Computed values

We ran ωB97X-D3(BJ) on gaseous Mo(Me-amd)⁻ (septet, anion of: (N,N'-dimethylacetamidinato)molybdenum) (remark: a ground state's spin is unsure) and found that its ZPE is 3.523 eV.
When gaseous ZrMe4⁻ (doublet, anion of: tetramethylzirconium) is calculated with ωB97X-D3(BJ), the ZPE is 3.616 eV.
We ran ωB97X-D3(BJ) on gaseous Mo(C6H6)(CO)3⁺ (doublet, cation of: (benzene)tricarbonylmolybdenum) and found that its ZPE is 3.511 eV.
We ran ωB97X-D3(BJ) on gaseous SnH(SiH3)⁺ (doublet, rearranged, cation of: hydrido(silyl)tin) and found that its ZPE is 0.888 eV, its lowest normal-mode frequency (harmonic) is 160 cm-1 and its highest normal-mode frequency (harmonic) is 2357 cm-1.
We ran ωB97X-D3(BJ) on gaseous LaCl2(SMe)⁺ (doublet, rearranged, cation of: dichloro(methanethiolato)lanthanum) and found that its ZPE is 1.090 eV, its lowest normal-mode frequency (harmonic) is 29 cm-1 and its highest normal-mode frequency (harmonic) is 3202 cm-1.
We ran ωB97X-D3(BJ) on gaseous GeF2I2⁺ (doublet, cation of: difluorodiiodogermane) and found that its ZPE is 0.175 eV, its lowest normal-mode frequency (harmonic) is 93 cm-1 and its highest normal-mode frequency (harmonic) is 816 cm-1.
When gaseous GeFBr2⁻ (singlet, anion of: dibromofluorogermyl radical) is calculated with ωB97X-D3(BJ), the ZPE is 0.091 eV.
We ran ωB97X-D3(BJ) on gaseous BaH (name: barium monohydride) and found that its ZPE is 0.073 eV and its ω_harm is 1175 cm-1.